Calculations on rhombohedral ordered GaTe₀.₅Se₀.₅ (space group R3m) (biaxially strained by -1% in the (0001) plane) with PBE+D3(BJ) yield a lowest optical phonon frequency at Γ (imaginary shown as negative) of 49.28 cm-1.